compound	system	method	remark	result
amorphous InGaZnO4 with a low mass density of 5.24 g cm⁻³	In atom (neighbours O at 2.11, 2.11, 2.17, 2.19 and 2.34 Å; H at 2.38 Å; nearest metal Ga at 2.84 Å; 2.38 Å from the defect) at interstitial H (charge 0; as H on metal; nearest metals Zn at 1.8 Å, In at 2.4 Å, Zn at 2.6 Å, In at 2.7 Å and Zn at 2.8 Å)	r²SCAN	a learned potential made the glass; the structure isn't a minimum in HSE06; this form is never the stable one in HSE06	s contribution to the local spin moment in the PAW sphere -0.001 electrons; on-site p spin magnetisation within the PAW radius 0.003 electrons; d component of the site-projected spin magnetisation (PAW sphere) 0.006 electrons
non-crystalline Ga-Zn oxide of metal composition Ga:Zn = 1:1	O atom (neighbours Ga at 1.84 Å (which has 3 O), Zn at 1.90 Å (4 O), Zn at 1.94 Å (4 O); 5.69 Å from the defect) at an O vacancy holding one H (charge 0; as H on metal; the missing O was bonded to 1 Ga and 3 Zn; nearest metals Zn at 1.7 Å, Zn at 2.0 Å, Ga at 2.2 Å, Zn at 2.3 Å and Ga at 3.3 Å)	HSE06 on r²SCAN geometries	a learned potential made the glass; this form is never the stable one in HSE06	s contribution to the local spin moment in the PAW sphere 0.006 electrons; on-site p spin magnetisation within the PAW radius 0.054 electrons
a-InGaZnO (In:Ga:Zn = 1:2:1)	Zn atom (neighbours O at 1.94, 2.01, 2.05 and 2.19 Å; H at 1.78 Å; nearest metal Ga at 2.90 Å; 1.78 Å from the defect) at interstitial H (charge 0; as H on metal; nearest metals Zn at 1.8 Å, Ga at 2.2 Å, In at 3.2 Å, In at 3.3 Å and Ga at 3.3 Å)	HSE06 on r²SCAN geometries	a learned potential made the glass; the structure isn't a minimum in HSE06; this form is never the stable one in HSE06	s contribution to the local spin moment in the PAW sphere -0.010 electrons; on-site p spin magnetisation within the PAW radius 0.008 electrons; d component of the site-projected spin magnetisation (PAW sphere) 0.046 electrons
non-crystalline Ga-Zn oxide of metal composition Ga:Zn = 2:1	O atom (neighbours Ga at 1.80 Å (which has 4 O), Ga at 1.89 Å (3 O), Zn at 1.95 Å (4 O); 2.62 Å from the defect) at an O vacancy (charge +1; the missing O was bonded to 3 Ga; nearest metals Ga at 1.7 Å, Ga at 2.4 Å, Zn at 3.3 Å, Zn at 3.4 Å and Ga at 3.5 Å)	LAK on r²SCAN geometries	a learned potential made the glass; this form is never the stable one in HSE06	s contribution to the local spin moment in the PAW sphere 0.007 electrons; on-site p spin magnetisation within the PAW radius 0.069 electrons
amorphous In-Ga-Zn oxide (In:Ga:Zn = 1:1:4)	O atom (neighbours Ga at 1.81 Å (which has 3 O), Zn at 2.02 Å (5 O), In at 2.14 Å (5 O); 2.98 Å from the defect) at an O vacancy (charge +1; the missing O was bonded to 2 Ga and 1 Zn; nearest metals Ga at 1.6 Å, Zn at 1.8 Å, Ga at 2.0 Å, Ga at 3.3 Å and Ga at 3.4 Å)	HSE06 on r²SCAN geometries	a learned potential made the glass; it may ionize in a larger cell; this form is never the stable one in HSE06	s contribution to the local spin moment in the PAW sphere 0.004 electrons; on-site p spin magnetisation within the PAW radius 0.062 electrons
a-InGaZnO (In:Ga:Zn = 3:2:1)	O atom (neighbours Ga at 1.84 Å (which has 3 O), Ga at 1.92 Å (4 O), In at 2.12 Å (6 O); 2.73 Å from the defect) at an O vacancy (charge +1; the missing O was bonded to 3 In and 1 Ga; nearest metals Ga at 1.8 Å, In at 2.3 Å, In at 2.6 Å, In at 2.7 Å and In at 3.7 Å)	LAK on r²SCAN geometries	a learned potential made the glass; this form is never the stable one in HSE06	s contribution to the local spin moment in the PAW sphere 0.008 electrons; on-site p spin magnetisation within the PAW radius 0.053 electrons
non-crystalline In-Ga oxide of metal composition In:Ga = 1:2	In atom (neighbours O at 2.09, 2.12, 2.19, 2.20, 2.33 and 2.38 Å; nearest metal Ga at 3.26 Å; 6.25 Å from the defect) at an O vacancy holding one H (charge 0; as H on metal; the missing O was bonded to 1 In and 2 Ga; nearest metals Ga at 1.6 Å, Ga at 1.7 Å, In at 2.9 Å, Ga at 3.1 Å and Ga at 3.2 Å)	HSE06 on r²SCAN geometries	a learned potential made the glass; this form is never the stable one in HSE06	s contribution to the local spin moment in the PAW sphere 0.002 electrons; on-site p spin magnetisation within the PAW radius 0.002 electrons; d component of the site-projected spin magnetisation (PAW sphere) 0.001 electrons
amorphous Ga-Zn oxide (Ga:Zn = 1:5)	Ga atom (neighbours O at 1.84, 1.90, 1.93, 1.93 and 2.18 Å; nearest metal Ga at 2.86 Å; 3.8 Å from the defect) at an O vacancy (charge +1; the missing O was bonded to 1 Ga and 3 Zn; nearest metals Ga at 1.7 Å, Zn at 1.9 Å, Zn at 2.5 Å, Zn at 2.7 Å and Ga at 3.2 Å)	HSE06 on r²SCAN geometries	a learned potential made the glass; this form is never the stable one in HSE06	s contribution to the local spin moment in the PAW sphere 0.001 electrons; on-site p spin magnetisation within the PAW radius 0.003 electrons; d component of the site-projected spin magnetisation (PAW sphere) 0.001 electrons
a-InGaZnO (In:Ga:Zn = 1:1:2)	O atom (neighbours Zn at 1.94 Å (which has 4 O), In at 2.16 Å (6 O), In at 2.21 Å (4 O), In at 2.22 Å (5 O); 2.89 Å from the defect) at an O vacancy holding two H (charge +1; as H2; the missing O was bonded to 2 In and 2 Zn; nearest metals In at 2.1 Å, Zn at 2.3 Å, In at 2.6 Å, Zn at 3.0 Å and Ga at 3.4 Å)	LAK on r²SCAN geometries	a learned potential made the glass; it may ionize in a larger cell; this form is never the stable one in HSE06	s contribution to the local spin moment in the PAW sphere 0.010 electrons; on-site p spin magnetisation within the PAW radius 0.050 electrons
a-InGaZnO (In:Ga:Zn = 1:3:6)	In atom (neighbours O at 2.11, 2.12, 2.15 and 2.21 Å; nearest metal Ga at 3.24 Å; 2.31 Å from the defect) with the most spin in its sphere at an O vacancy (charge +1; the missing O was bonded to 3 In and 1 Zn; nearest metals In at 2.3 Å, Zn at 2.5 Å, In at 2.5 Å, In at 2.6 Å and In at 3.0 Å)	HSE06 on r²SCAN geometries	a learned potential made the glass; it may ionize in a larger cell; this form is never the stable one in HSE06	s contribution to the local spin moment in the PAW sphere 0.116 electrons; on-site p spin magnetisation within the PAW radius 0.034 electrons; d component of the site-projected spin magnetisation (PAW sphere) 0.009 electrons
a-InGaZnO (In:Ga:Zn = 4:1:1)	H atom (neighbours In at 1.86 Å (which has 5 O), In at 1.90 Å (5 O); nearest O at 2.35 and 2.46 Å) at an O vacancy holding one H (charge 0; as H on metal; the missing O was bonded to 3 In and 1 Ga; nearest metals In at 1.8 Å, In at 1.9 Å, In at 2.5 Å, In at 3.3 Å and In at 3.4 Å)	LAK on r²SCAN geometries	a learned potential made the glass; it may ionize in a larger cell; this form is never the stable one in HSE06	s contribution to the local spin moment in the PAW sphere 0.004 electrons
non-crystalline Ga-Zn oxide of metal composition Ga:Zn = 1:2	O atom (neighbours Zn at 1.89 Å (which has 3 O), Zn at 2.01 Å (4 O), Zn at 2.07 Å (4 O), Ga at 2.08 Å (4 O); 2.62 Å from the defect) at an O vacancy (charge +1; the missing O was bonded to 1 Ga and 3 Zn; nearest metals Ga at 1.9 Å, Zn at 2.2 Å, Zn at 2.3 Å, Zn at 2.5 Å and Zn at 3.5 Å)	HSE06 on r²SCAN geometries	a learned potential made the glass; it may ionize in a larger cell; this form is never the stable one in HSE06	s contribution to the local spin moment in the PAW sphere 0.013 electrons; on-site p spin magnetisation within the PAW radius 0.043 electrons